Calculated properties

Compound; Symmetry; Method; Result
ZnIr2Mo; No. 123; PET-OMat-S (machine-learned potential); "polycrystalline shear modulus in the Voigt-Reuss-Hill approximation 118.1 GPa; Young's modulus (Voigt–Reuss–Hill average) 303.5 GPa; C11 430.9 GPa; C12 129.4 GPa; C13 175.8 GPa; C33 309.8 GPa"
Ga3In3S3TeSe2; No. 157; PBEsol+D3(BJ); "polycrystalline shear modulus in the Voigt-Reuss-Hill approximation 19.63 GPa; Young's modulus (Voigt–Reuss–Hill average) 49.62 GPa; highest phonon frequency at q = 0 for the cell used in the calculation 295.5 cm^-1; ΔH_mix relative to InGaSSe (P3m1) and InGaSTe (P3m1) 0.233 meV per atom; VRH Poisson's ratio 0.264"
Cd2Zn3S3Te2; R3m; Stillinger-Weber (force field); "polycrystalline shear modulus in the Voigt-Reuss-Hill approximation 33.12 GPa; Young's modulus (Voigt–Reuss–Hill average) 87.37 GPa; C11 139.9 GPa; C12 65.93 GPa; C13 50.36 GPa; C33 117.0 GPa"
ordered In0.25Al0.75P0.75Sb0.25; No. 25; PET-MAD-S 1.6 (machine-learned potential); "polycrystalline shear modulus in the Voigt-Reuss-Hill approximation 35.56 GPa; Young's modulus (Voigt–Reuss–Hill average) 90.69 GPa; VRH Poisson's ratio 0.275; Vickers hardness (empirical model) 5.370 GPa; v_L (polycrystal) 5.662 km s⁻¹; aggregate shear-wave velocity V_S 3.154 km s⁻¹"
Al3Cu3SeS5; No. 157; PBEsol; "polycrystalline shear modulus in the Voigt-Reuss-Hill approximation 24.47 GPa; Young's modulus (Voigt–Reuss–Hill average) 66.74 GPa; highest phonon frequency at q = 0 for the cell used in the calculation 497.7 cm^-1; ΔH_mix relative to CuAlSe2 (P3m1) and CuAlS2 (P3m1) 11.71 meV per atom; VRH Poisson's ratio 0.364; v_L (polycrystal) 5.505 km s⁻¹"
ZrVCN; No. 166; SevenNet-l3i5 (machine-learned potential); "polycrystalline shear modulus in the Voigt-Reuss-Hill approximation 132.0 GPa; Young's modulus (Voigt–Reuss–Hill average) 337.1 GPa; C11 444.2 GPa; C12 169.5 GPa; C13 176.3 GPa; C33 344.9 GPa"
Zn6CdO7; No. 160; MACE-MPA-0 (machine-learned potential); "polycrystalline shear modulus in the Voigt-Reuss-Hill approximation 35.62 GPa; Young's modulus (Voigt–Reuss–Hill average) 97.16 GPa; C11 178.5 GPa; C12 89.64 GPa; C13 81.89 GPa; C33 209.2 GPa"
Hg2Mg3S5; R3m; PET-OMat-S (machine-learned potential); "polycrystalline shear modulus in the Voigt-Reuss-Hill approximation 18.08 GPa; Young's modulus (Voigt–Reuss–Hill average) 48.70 GPa; C11 79.51 GPa; C12 45.16 GPa; C13 35.90 GPa; C33 83.87 GPa"
CsCl-type IrGa; Pm-3m; r²SCAN; "polycrystalline shear modulus in the Voigt-Reuss-Hill approximation 54.78 GPa; Young's modulus (Voigt–Reuss–Hill average) 153.0 GPa; C11 295.3 GPa; C12 221.5 GPa; C44 71.38 GPa; VRH Poisson's ratio 0.396"
MoCaPb2O6; No. 12; SevenNet-0+D3(BJ) (machine-learned potential); "polycrystalline shear modulus in the Voigt-Reuss-Hill approximation 33.19 GPa; Young's modulus (Voigt–Reuss–Hill average) 89.65 GPa; VRH Poisson's ratio 0.351; v_L (polycrystal) 4.407 km s⁻¹; aggregate shear-wave velocity V_S 2.113 km s⁻¹; Debye characteristic temperature from elastic data 290.5 K"
KGaH2; Cmcm; SG4; "polycrystalline shear modulus in the Voigt-Reuss-Hill approximation 12.05 GPa; Young's modulus (Voigt–Reuss–Hill average) 30.06 GPa; VRH Poisson's ratio 0.247; v_L (polycrystal) 3.723 km s⁻¹; aggregate shear-wave velocity V_S 2.157 km s⁻¹; Debye characteristic temperature from elastic data 273.1 K"
LuCuO2; R-3m; PBEsol; "polycrystalline shear modulus in the Voigt-Reuss-Hill approximation 36.99 GPa; Young's modulus (Voigt–Reuss–Hill average) 101.6 GPa; C11 195.3 GPa; C12 67.24 GPa; C13 102.4 GPa"